First-principles data

| Compound | System | Functional | Remark | log10 of the number of barrier crossings per second per free site from the gas at 1 Torr and 100 °C | log10 of the number of barrier crossings per second per free site from the gas at 1 Torr and 200 °C | log10 of the number of barrier crossings per second per free site from the gas at 1 Torr and 300 °C | log10 of the number of barrier crossings per second per free site from the gas at 1 Torr and 400 °C | log10(k_f/s⁻¹) at 100 °C starting from the adsorbed pre-reaction complex | log10(k_f/s⁻¹) at 200 °C starting from the adsorbed pre-reaction complex |
|---|---|---|---|---|---|---|---|---|---|
| non-crystalline SiO₂ bearing 4.1 surface OH groups per nm² | reaction (O)2BCl* + H2O → (O)2B(OH)* + HCl (co-reactant's ligand exchange; following O-H* + BCl3 → O-BCl2* + HCl and then O-H* + O-BCl2* → (O)2BCl* + HCl; the grafted B is bonded to two O of the surface), cell area 1.45 nm² | transition-state theory on r2SCAN+rVV10 | this method missed its lab check on barriers; one patch of a glass that a learned potential made | 2.6 | 2.1 | 1.8 | 1.6 | 8.4 | 9.2 |